## dolomite (CaMg(CO3)2)
DFT (r2SCAN) results
calculated band gap: 5.87 eV